Calculated properties

r²SCAN+rVV10 run on In3Ga4P4As3 in No. 160, Sb_P (next to 4 In), 1 out of 12 finished: substitution energy E_sub = 0.91 eV
GGA-PBEsol run on TiFe4Zn in No. 216, Ag_Zn, 1 out of 4 (remark: doubtful) finished: substitution energy E_sub = 0.77 eV
HSE run on NiPtO3 in No. 148, (11-20)-oriented surface, d_slab = 10.3 Å (remark: not the ground state; doubtful) finished: ionization potential (IP) = 6.99 eV
r²SCAN run on Sc4PdNi3 in No. 166, (10-10)-oriented surface, d_slab = 6.5 Å finished: surface formation energy = 1.60 J/m^2
GGA-PBEsol run on Mg3N2 in No. 194, (10-10)-oriented surface, d_slab = 9.0 Å finished: ionization potential (IP) = 3.41 eV
r²SCAN run on HfZrW2C4 in C2/m, neutral Zr-on-W antisite, 32-atom cell, from the pure elements finished: defect formation enthalpy ΔH_f = -1.92 eV
PET-OMAD-S (machine-learned potential) run on W3Mo2Ge2Si8 in C2/m (remark: without LO-TO splitting) finished: highest optical phonon frequency at Γ = 404 1/cm
HSE06+D3(BJ) run on ZrTe in No. 129, two-dimensional (2D) nanosheet, 2-layer slab finished: work function = 3.60 eV
SevenNet-l3i5 (machine-learned potential) run on CoNi2Cu in I4/mmm finished: lowest ω_opt(Γ) (< 0 if imaginary) = 182.6 1/cm
r²SCAN+SOC run on La2Ir4CuP3 in P-4m2 finished: density of states N(E) averaged over approximately E_F ± 0.4 eV = 0.407 states/eV per atom
HSE run on GaAl7N8 in No. 38, v_Al^0 (site 3 of 5), cell size N_atoms = 48 (remark: doubtful: the moment doesn't fit the electron count, so bands are partly filled on this k-mesh) finished: calculated largest eigenvalue gap in the neighborhood of the Fermi level = 3.167 eV, calculated energy gap between occupied and unoccupied states = 0.000 eV, total magnetic moment per cell = 0.750 Bohr magnetons, highest spin moment of any atom = 0.491 Bohr magnetons
PET-OMat-S (machine-learned potential) run on TaCo2Al in Fm-3m, Re substituting for Ta, 1 in 8 finished: substitution energy E_sub = 1.43 eV
PBEsol+DMFT run on L10 CoPt in No. 123, Sc_Pt, 1 out of 16 finished: maximum long-time d-shell magnetic moment in the paramagnetic phase = 1.204 Bohr magnetons, maximum instantaneous local moment of a d shell = 1.772 Bohr magnetons
HSE run on Sc7Co2Se2 in Imm2, (010) surface, 20.7 Å film finished: work function = 3.66 eV
r²SCAN run on Pd8InGa2 in No. 71, (001)-oriented surface, d_slab = 18.2 Å finished: surface formation energy = 1.52 J/m^2
PET-OMat-S (machine-learned potential) run on Pt5Pd7 in No. 8, Ag_Pd (site 4 of 7), 1 out of 21 finished: substitution energy E_sub = 0.20 eV
r²SCAN run on ScCrO4 in No. 141, (110)-oriented surface, d_slab = 4.8 Å finished: surface formation energy = 0.78 J/m^2
r²SCAN run on Y6MoO12 in No. 148 finished: ΔE_f = -3.57 eV/atom
GGA-PBEsol run on Au12AgZn3 in No. 123, Au_i^0, 32-site supercell, all Δμ = 0 relative to the elemental phases finished: defect formation enthalpy ΔH_f = 2.78 eV
mTASK run on BaCuAs in No. 198, (001)-oriented surface, d_slab = 6.6 Å finished: ionization potential (IP) = 2.10 eV
LDA run on Mg3Zn8Al in No. 8, Al_Zn^0 (site 2 of 4), 36-site supercell, all Δμ = 0 relative to the elemental phases (remark: doubtful: it includes the strain energy of another functional's geometry) finished: defect formation enthalpy ΔH_f = 0.26 eV
HSE run on CuPN2 in I-42d, F substituting for N, 1 in 16 finished: substitution energy E_sub = 0.38 eV
r²SCAN+SOC run on PtAg in No. 129, (110)-oriented surface, d_slab = 5.9 Å finished: calculated band-gap energy = 0.00 eV
PET-MAD-S 1.6 (machine-learned potential) run on PbSn2S3 in P-3m1, (11-20) surface, 8.2 Å film finished: surface formation energy = 0.14 J/m^2
r²SCAN run on NiSi2P3 in No. 44, (100)-oriented surface, d_slab = 5.2 Å finished: average nearest-neighbor distance = 2.202 Å, film thickness (nucleus to nucleus) = 4.588 Å, smallest interatomic separation = 2.148 Å
GGA-PBEsol run on MnNbO4 in No. 119 (remark: without LO-TO splitting) finished: highest optical phonon frequency at Γ = 604 1/cm
r²SCAN+rVV10 run on CdI2-type ZrTe2, Cr_Zr, 1 out of 9 finished: unit-cell edge length a = 3.973 Å, cell parameter along the c axis = 6.698 Å, mean distance between the dopant and its 6 nearest neighbours = 2.793 Å, relative change in mean atomic volume = -0.932 %
HSE run on Sr3RuC4 in No. 12, (010)-oriented surface, d_slab = 3.7 Å finished: electron affinity = 1.49 eV
r²SCAN run on Ba4Ga in No. 87, (101)-oriented surface, d_slab = 11.6 Å finished: density of states N(E) averaged over approximately E_F ± 0.2 eV = 1.131 states/eV per atom
HSE run on SrCu2SiS4 in No. 121 finished: mean atomic volume = 20.0 Å3/atom
HSE run on BaCaZn, (110) film, about 11 Å thick, with La for the outermost Ba finished: work function = 3.09 eV
LDA run on Ge3Si in No. 11, (110)-oriented surface, d_slab = 10.1 Å, hydrogen termination finished: electron affinity = 3.59 eV